## wurtzite ZnO in P63mc, Ir on Zn's site, charge 0, spin 3/2, about C3v symmetry, nucleus: O with 3 Zn at 1.96 to 1.97 Å and 1 Ir at 2.13 Å, 2.13 Å from the atom with the most spin
r²SCAN on HSE06 geometries results
remark: in a test radical the isotropic part was over 25% off the all-electron value
isotropic part of the ¹⁷O hyperfine tensor: -20.4 MHz
axial component of the ¹⁷O hyperfine tensor, (A∥ − A<sub>iso</sub>)/2: -3.03 MHz

## amorphous Ga-Zn-O with Ga:Zn = 1:1, O atom (bonded to 1 Ga and 3 Zn; 3.46 Å from the defect) at an O vacancy with one H 2.2 Å away (charge -1; as H on metal; the missing O was bonded to 1 Ga and 3 Zn; the metals nearest to the vacant site are Ga at 1.5 Å, Zn at 1.7 Å, Zn at 1.8 Å, Zn at 2.0 Å and Ga at 3.3 Å)
r2SCAN results
remark: such values missed their lab check; a learned potential made the glass; metals trap two of the electrons
oxygen-17 quadrupolar coupling C_Q: -3.04 MHz
quadrupole asymmetry parameter η: 0.79

## amorphous In-Ga-Zn oxide (In:Ga:Zn = 1:3:6), Zn atom (bonded to 4 O; 2.19 Å from the defect) at an O vacancy (charge +2; the missing O was bonded to 1 In and 3 Zn; nearest metals Zn at 2.2 Å, Zn at 2.2 Å, Zn at 2.3 Å, In at 2.4 Å and Zn at 3.0 Å)
r2SCAN results
remark: not checked against measurements; a learned potential made the glass; includes a lasting rearrangement of the glass; without the cell's charged background, about 0.2 eV higher per unit of positive charge; with the core hole its sign may differ
Zn 1s binding energy shift without final-state effects, relative to the Zn average in the defect-free film: 0.32 eV
Zn 1s binding energy shift in the initial-state approximation, relative to the same atom without the defect: 0.26 eV

## the aqueous oxidation of the Ge-Ge bond of Ge(GeH3)2(OH)-GeH3 (a cluster model of germanium) by H2O2 with F⁻, 3 further explicit waters, etchant at 1 mol/L, its parts already together, multistep oxidation
PBE0-D3(BJ)/SMD//B3LYP-D4 results
remark: this method missed its lab check
ΔG(separated reactants → reactant complex) at 25 °C: 6.7 kJ/mol
G<sub>rel</sub> of the intermediate (adduct, 25 °C, separated reactants as reference): 74.9 kJ/mol
ΔG(TS2) vs. separated reactants (Ge–O formation, Ge–Ge and O–O scission, H transfer, 25 °C): 113.3 kJ/mol
ΔG<sub>PC</sub> relative to isolated reactants (T = 25 °C): -336.3 kJ/mol

## amorphous In-Ga-Zn oxide (In:Ga:Zn = 2:1:3), In atom (bonded to 5 O; 3.77 Å from the defect) at interstitial H (charge +1; as a hydroxyl; nearest metals Ga at 2.5 Å, In at 2.5 Å, Ga at 2.8 Å, Zn at 2.9 Å and In at 2.9 Å)
HSE06 on r²SCAN geometries results
remark: such values missed their lab check, which had only other elements; a learned potential made the glass
QCC C_Q for In-115: -150 MHz

## H/4H-SiC(0001) at a coverage of one H on every surface Si site, etch step (*C)2Si(OH)2 + H2O(g) → (*C)Si(OH)3 + *CH (H2O breaking the Si-C back bond; once the site has reacted with 1 H2O), 0.98 nm² cell
r²SCAN+rVV10 results
remark: on the hexagonally stacked one of this polytype's two terraces
ZPE(TS) − ZPE(adsorbed reactant): -0.01 eV
zero-point vibrational energy (ZPVE) contribution to the transition state energy relative to isolated reactants: 0.07 eV
ZPE correction to the reactant adsorption energy: 0.08 eV
ΔE<sub>ZPE</sub> for forming the product from the separated reactants: 0.09 eV

## amorphous InGaZnO<sub>4</sub> capped with amorphous Al<sub>2</sub>O<sub>3</sub>, O atom (bonded to 2 Ga at 1.89 to 1.97 Å and 1 Zn at 2.03 Å; 2.3 Å from the defect's centre; 2.3 Å into the amorphous InGaZnO4 from the interface) at N on O's site with added H (charge 0; 0.7 Å into the amorphous InGaZnO4 from the interface) in a stack
r²SCAN ΔSCF on HSE06 geometries results
remark: atoms' shifts narrowly missed their lab check; one small model of the interface; includes a wider rearrangement of the stack
O 1s CLS vs. mean BE inside defect-free a-InGaZnO<sub>4</sub>: -0.52 eV

## second TS of Si-N bond scission by HF in aqueous solution (SiF<sub>3</sub>-NHSiH<sub>3</sub> cluster model of silicon nitride), 2 further explicit waters, etchant at 1 mol/L, associative path; at this point: H transfer
ωB97M-V/SMD//B3LYP-D4 results
Si–N(leaving group) Wiberg bond index: 0.64
IAO partial charge of the central Si: 2.03 e
q<sub>IAO</sub>(leaving N): -1.10 e

## amorphous In-Ga-O with In:Ga = 1:2, H atom (of a hydroxyl; nearest O at 0.987 and 1.59 Å; its O has Ga at 2.00 Å (which has 5 O), Ga at 2.14 Å (6 O), In at 2.32 Å (5 O)) at interstitial H (charge -1; as a hydroxyl; nearest metals Ga at 2.5 Å, Ga at 2.5 Å, Ga at 2.5 Å, Ga at 2.6 Å and In at 2.8 Å)
LAK on r²SCAN geometries results
remark: such values missed their lab check, which had only other elements; a learned potential made the glass; metals trap two of the electrons, and in HSE06 such forms are almost never as stable as charge +1; includes a lasting rearrangement of the glass
²H C_Q: 0.214 MHz
quadrupole asymmetry parameter η: 0.03

## beta-Ga<sub>2</sub>O<sub>3</sub> (010) (clean surface), O atom (bonded to Mo) of intact adsorbed MoO2Cl2, coverage 0.73 per nm²
HSE06 ΔSCF on r²SCAN+rVV10 geometries results
remark: not checked against measurements; the surface is metastable, as it has a lower form; at best metastable, as a reacted form is lower; less sure, as electrons probably drifted into a level that the hole pulls down
O 1s binding energy shift relative to O bonded to Mo in gas-phase MoO<sub>2</sub>Cl<sub>2</sub>: -1.35 eV

## MgO in Fm-3m, No. 225, Pb<sub>Mg</sub>, net spin 1 μB at charge +1 and 0 μB at charge 0
HSE06 results
remark: such values missed their lab check
structural relaxation energy of the q = +1 state from the atomic positions of the q = 0 state: 1.15 eV
Huang–Rhys factor S for relaxation in charge state +1 from the geometry of charge state 0: 14
energy of the effective phonon mode at charge +1, 1D configuration coordinate for the +1/0 transition: 76 meV
structural relaxation energy of the q = 0 state from the atomic positions of the q = +1 state: 1.23 eV
Huang–Rhys factor S for relaxation in charge state 0 from the geometry of charge state +1: 15
energy of the effective phonon mode at charge 0, 1D configuration coordinate for the +1/0 transition: 79 meV

## wurtzite AlN in P6<sub>3</sub>mc, No. 186, Na<sub>Al</sub>, net spin 1 μB at charge -1 and 0 μB at charge -2
HSE06 results
ΔQ (-1/-2): 1.15 amu^½ Å
maximum atomic displacement between charge states -1 and -2: 0.12 angstrom

## FeCl2(10-14), reaction Fe* + 2 Cl* + 2 CH3CN(g) → Fe vacancy + FeCl2(CH3CN)2(g) at a top Fe atom (originally bonded to 5 Cl), 1.50 nm² cell
rev-vdW-DF2//r²SCAN+rVV10 results
remark: not checked against measurements; includes a rearrangement of the surface; its electronic state is in doubt; the vacancy's form may be peculiar to r2SCAN+rVV10
energy of the overall reaction per atom removed: -0.27 eV

## P(ads) on the Mo (111) facet, 1.9 P atoms/nm², most stable site
rev-vdW-DF2 results
h_P above the clean-surface top atomic plane: 0.80 angstrom
shortest P–Mo distance: 2.46 angstrom
Bader net atomic charge Q(P): -0.85 e

## product complex for the gas-phase ligand-exchange reaction Rh(CH<sub>3</sub>)Cl<sub>2</sub> + Al(CH<sub>3</sub>)<sub>3</sub> → Rh(CH<sub>3</sub>)<sub>2</sub>Cl + Al(CH<sub>3</sub>)<sub>2</sub>Cl, triplet
ωB97X-D3(BJ) results
scissile Rh–Cl bond distance: 2.44 angstrom
Rh-Cl MBO (bond broken on reaction): 0.53
scissile Al–C bond distance: 4.91 angstrom
Al-C MBO (bond broken on reaction): 0.00
Rh–C distance (bond formed in the reaction): 2.01 angstrom
MBO(Rh–C) for the bond formed during the reaction: 1.08

## an O vacancy near the interface of amorphous Al2O3 on amorphous SiO2, 6.1 Å into the amorphous SiO2 from interface 1, total charge 0, reaction: among the atoms of Si-Si + a free H atom, a step that forms Si-H
LC-ωPBE results
remark: one path at one site in one model; a more direct path may be much lower; not checked against measurements
TS energy relative to the neutral site and a gas-phase H atom: 0.11 eV

## gaseous Co(CF3)(CO)3⁻, doublet, anion of: tricarbonyl(trifluoromethyl)cobalt
ωB97X-D3(BJ) results
net Hirshfeld charge on the Co atom: -0.10 e
Hirshfeld partial charge of the trifluoromethyl (CF₃) ligand: -0.47 e
lowest sum of C and O Hirshfeld charges within one carbonyl ligand: -0.15 e
maximum Hirshfeld partial charge among the CO ligands: -0.13 e
net Hirshfeld spin population at the Co site: 0.88
CF3 Hirshfeld spin population: 0.04

## non-crystalline Y<sub>2</sub>O<sub>3</sub>, reaction Y-O + HCl → Y-Cl + H-O of one molecule with one Y-O bond, at one 2.27 Å bond picked for a low product, with the attacked Y bonded to 7 O, and the leaving O to 4 Y at angles of 93°, 123° and 133° to the bond
r²SCAN+rVV10 results
remark: this method missed its lab check on reaction energies; a learned potential made the glass; other bonds change too; the search is unsure in glasses with a metal; the molecule falls apart with no barrier; the attacked bond doesn't fully break; includes a lasting rearrangement of the glass; includes a settling of the glass itself
Δ<sub>r</sub>E relative to the infinitely separated molecule and glass, negative if exoergic: -2.29 eV

## ordered Mg<sub>0.5</sub>Zn<sub>0.5</sub>O in Pmc2<sub>1</sub>, No. 26, Mo<sub>Zn</sub>, an ordered alloy
DD-RSH-CAM results
remark: this charge state isn't settled
distance between Mo and its nearest neighbor O in the +4 charge state: 1.77 angstrom
off-centre displacement of the Mo atom at charge +4: 0.22 angstrom
distance between Mo and its nearest neighbor O in the +3 charge state: 1.77 angstrom
off-centre displacement of the Mo atom at charge +3: 0.26 angstrom
distance between Mo and its nearest neighbor O in the +2 charge state: 1.90 angstrom
off-centre displacement of the Mo atom at charge +2: 0.29 angstrom

## additional C atom in a-Ta<sub>75</sub>Si<sub>25</sub>, mean over cells, without zero-point energy
PBEsol on rescaled r²SCAN geometries results
remark: not checked against measurements; the glass itself settled at a site, which makes this unsure; a most stable site has a host atom moved to another place, and a lower one may have been missed; a learned potential made the glass
E<sub>sol</sub> per atom at the most stable site, diamond reference: -1.72 eV

## RuCp2 adsorbed on Ru(10-15) precovered with 8.9 CO per nm², 1.69 nm² cell
optB88-vdW//rev-vdW-DF2 results
remark: the same calculation in rev-vdW-DF2 missed its lab check on clean surfaces; an adsorbate's ring lies on the surface, and has nearly left its metal; an adsorbed state may be short-lived
E<sub>ads</sub> − E<sub>ads</sub>(clean surface), positive if weaker: 1.67 eV

## clean (-111) face of HfO<sub>2</sub> in the monoclinic phase, N atom (in C6H4N3; bonded to 2 N, and to Hf of the surface) of reacted benzotriazole (split into C6H4N3 (on Hf) and H (on O)), coverage 0.76 per nm²
r²SCAN ΔSCF on r²SCAN+rVV10 geometries results
remark: not checked against measurements; other products may be lower
core-level N 1s binding-energy shift (relative to N bonded to 2 N in gaseous benzotriazole): -0.93 eV
initial-state part of the N 1s shift (relative to N bonded to 2 N in gaseous benzotriazole): 0.58 eV
final-state (screening) part of the N 1s shift (relative to N bonded to 2 N in gaseous benzotriazole): -1.51 eV

## TiO(CH<sub>3</sub>CH(CH<sub>3</sub>)O)3 adsorbed on the mixed N/Ti termination of TiN(100)
rev-vdW-DF2 results
net Bader charge of the adsorbate: -1.14 e
adsorbate-induced work function change, one adsorbate per 1.34 nm²: -0.20 eV
harmonic ν<sub>max</sub> of the adsorbate: 3030 cm-1

## a single Os adatom on Al(111)
r²SCAN+rVV10 results
remark: this method missed its lab check on barriers; it's partly embedded in the top layer
activation energy for adatom hopping along the easiest direction: 0.369 eV
adatom–surface atom exchange barrier, E<sub>ex</sub>: 0.062 eV

## amorphous SiO2 with 4.1 OH per nm², band of the bend of OH bonded to Si (mixed with the Si-O stretch of OH bonded to Si; the lower in wavenumber of 2 such; 3 modes per cell) at the reacting site after the step O-H* + HfCl4 → O-HfCl3* + HCl, 1.5 nm² cell
r²SCAN+rVV10 results
remark: such values missed their lab check in r2SCAN+rVV10; one small patch, and a learned potential made the glass; the product may have lower forms
harmonic vibrational frequency of the band's lowest mode: 871 cm-1
ν̃_harm of the band's highest-wavenumber component: 899 cm-1
harmonic frequency (E ⊥ surface): 890 cm-1
harmonic IR band position for light polarized parallel to the surface: 882 cm-1

## InP in F-43m, S on P's site at the In core of the 90° Shockley partial, Burgers vector 1/6⟨112⟩, line along ⟨110⟩, glide plane (111), core structure: glide set, with the double-period reconstruction, one defect per 16.7 Å of line
r2SCAN results
S nearest-neighbour distance at the dislocation core (q = +1): 2.58 angstrom
net atomic charge of S at the dislocation core from Löwdin population analysis, charge state +1: -0.29 e
separation between the most favourable binding site and the centre of the dislocation core in charge state +1: 4.8 angstrom
excess Voronoi volume, in the undecorated dislocation core, of the lowest-energy site for defect charge +1: -2.9 %

## Cl diffusion along the coincidence interface of Cu(111) with N-terminated wurtzite AlN(000-1), matched at 13:9 surface cells, rotated by 13.9°, AlN strained by -2.2% and -2.2%
PBEsol results
remark: the same calculation in r2SCAN missed its lab check; an idealized interface; the cell's two interfaces act on each other across the thin layer
energy of substitutional Cl above the most favourable Cl configuration there: 0.18 eV
excess energy of the Cl_Cu–V_Cu defect complex over the most favorable Cl state there: 0.68 eV
energy difference between the Cl interstitial or interstitialcy and the most stable state of Cl there: 0.00 eV

## InGaZnO<sub>4</sub> (amorphous, low density, 5.53 g/cm³), Zn atom (bonded to 5 O; 2.73 Å from the defect) at two interstitial H from a split H2 (charge 0; as one H on metal and a hydroxyl; the metals nearest to either H are Zn at 1.6 Å, Ga at 2.4 Å, Zn at 2.5 Å, Ga at 2.6 Å and Zn at 2.7 Å)
r2SCAN results
remark: not checked against measurements; a learned potential made the glass; with the core hole its sign may differ
Zn 1s binding energy shift without final-state effects, relative to the Zn average in the defect-free film: -0.70 eV
Zn 1s binding energy shift in the initial-state approximation, relative to the same atom without the defect: 0.03 eV

## bare Co(0001), surface Co atom (bonded to 9 Co, and to 2 C of the adsorbate; 0.2 Å above the adsorbate-free surface's top heavy atom; one of 2 alike) beside intact adsorbed benzotriazole, coverage 1.19 per nm²
RPBE ΔSCF on r²SCAN+rVV10 geometries results
remark: its lab check passed, but had no case like this; its calibration, in a metal, may not carry over; about the mean of a spin-split line
Co 2p3/2 core-level binding energy (CLBE, Fermi-level reference, aligned to one measured peak): 778.15 eV

## gaseous PdCp2, name: bis(cyclopentadienyl)palladium
ωB97X-D3(BJ) results
remark: a ground state's spin is unsure
ZPE correction: 4.534 eV

## zinc-blende GaAs in F-43m, As on Ga's site next to Te on As's site, charge 0, spin 1/2, about C3v symmetry, nucleus: Ga with 4 As at 2.44 to 2.45 Å, 7.13 Å from the atom with the most spin, mean of 3 alike
DD-PBE0 on HSE06 geometries results
Voronoi spin population of the atom: 0.006 electrons

## gas-phase reaction of SiH<sub>2</sub>(CH<sub>3</sub>)(N(CH<sub>3</sub>)<sub>2</sub>) and BH<sub>3</sub> yielding SiH<sub>3</sub>N(CH<sub>3</sub>)<sub>2</sub> and BH<sub>2</sub>CH<sub>3</sub>
PBE0-D3(BJ)//ωB97X-D3(BJ) results
remark: not checked against measurements
Δ‡H at 298 K (singlet PES, referenced to separated reactants): 7.9 kJ/mol